DyPS4 (I41/acd, No. 142), 600 K / r2SCAN / frequency at which the normalised accumulated lattice thermal conductivity reaches 50% 29 1/cm / frequency at which the normalised accumulated lattice thermal conductivity reaches 90% 60 1/cm
BaLaSi4N7 (P63mc, No. 186) / r2SCAN / average phonon frequency of the Ba atoms 102 1/cm / average phonon frequency of the La atoms 143 1/cm / average phonon frequency of the Si atoms 494 1/cm / average phonon frequency of the N atoms 576 1/cm
high-pressure orthorhombic FeP4, 300 K / r2SCAN / a-axis κph within one 100 nm crystallite 22 W/(m·K) / κL ∥ b (within one 100 nm grain) 19 W/(m·K) / single-grain lattice thermal conductivity κl (c axis, 100 nm grain) 18 W/(m·K)
MgV5O12 (P1, No. 1) / r2SCAN+U and HSE06 / highest polar LO phonon frequency 1041 1/cm
zinc-blende InP (F-43m, No. 216) / r2SCAN+rVV10 / mean coefficient of linear thermal expansion at 1000 K 5.2 ppm/°C / mean coefficient of linear thermal expansion at 1300 K 5.2 ppm/°C
AuS (C2/m, No. 12), 300 K / r2SCAN+rVV10 / median heat-carrier MFP 45 nm / v_median of heat-carrying phonons 2.1 km/s / median lifetime of the phonons responsible for heat conduction 21 ps
Ag3PS4 (Pmn21, No. 31), free holes / r2SCAN + SOC / absolute Seebeck coefficient S(T = 900 K) at doping level N = 1e+18 cm⁻³ 683 μV/K / absolute Seebeck coefficient S(T = 900 K) at doping level N = 1e+19 cm⁻³ 485 μV/K / absolute Seebeck coefficient S(T = 900 K) at doping level N = 1e+20 cm⁻³ 292 μV/K / absolute Seebeck coefficient S(T = 900 K) at doping level N = 1e+21 cm⁻³ 126 μV/K
DyCuOSe (P4/nmm, No. 129) / r2SCAN / phonon cut-off frequency ν_max 607 1/cm / highest Γ-point LO phonon wavenumber 574 1/cm / arithmetic mean of the phonon frequencies 203 1/cm / equivalent Debye temperature for the first phonon frequency moment 390 K / maximum phonon gap 149 1/cm / zero-point vibrational energy 37.8 meV/atom
CdGa2SnAs4 (I-42m, No. 121) / r2SCAN+rVV10 / one-dimensional rms displacement of Cd atoms at 298 K 0.118 angstrom / one-dimensional rms displacement of Ga atoms at 298 K 0.102 angstrom / one-dimensional rms displacement of Sn atoms at 298 K 0.096 angstrom / one-dimensional rms displacement of As atoms at 298 K 0.096 angstrom
YAgTe2 (P-421m, No. 113), electron carriers / r2SCAN + SOC (remark: The undoped crystal's own electrons and holes change the coefficient by 10 μV/K or more up to 10¹⁸ per cm³ at 900 K, and the second set's often at heavier doping and lower temperature too. Those values hang on the gap, and on giving electrons and holes the same relaxation time. r2SCAN usually makes a gap too narrow. HSE06 gives these bands a gap of 1.38 eV) / absolute Seebeck coefficient S(T = 300 K) at doping level N = 1e+18 cm⁻³ -452 μV/K / absolute Seebeck coefficient S(T = 300 K) at doping level N = 1e+19 cm⁻³ -262 μV/K / absolute Seebeck coefficient S(T = 300 K) at doping level N = 1e+20 cm⁻³ -129 μV/K / absolute Seebeck coefficient S(T = 300 K) at doping level N = 1e+21 cm⁻³ -56 μV/K
Cu2MgGeSe4 (I-42m, No. 121), free holes / r2SCAN + SOC (remark: The undoped crystal's own electrons and holes change the coefficient by 10 μV/K or more up to 10¹⁸ per cm³ at 600 K and up to 10¹⁹ at 900 K, and the second set's often at heavier doping and lower temperature too. Those values, of which some even have their sign reversed, hang on the gap, and on giving electrons and holes the same relaxation time. r2SCAN usually makes a gap too narrow. HSE06 gives these bands a gap of 1.15 eV) / absolute Seebeck coefficient S(T = 600 K) at doping level N = 1e+18 cm⁻³ 284 μV/K / absolute Seebeck coefficient S(T = 600 K) at doping level N = 1e+19 cm⁻³ 463 μV/K / absolute Seebeck coefficient S(T = 600 K) at doping level N = 1e+20 cm⁻³ 281 μV/K / absolute Seebeck coefficient S(T = 600 K) at doping level N = 1e+21 cm⁻³ 128 μV/K
α-BeI2, 600 K / r2SCAN+rVV10 / median heat-carrier MFP 3.8 nm / v_median of heat-carrying phonons 1.6 km/s / median lifetime of the phonons responsible for heat conduction 2.5 ps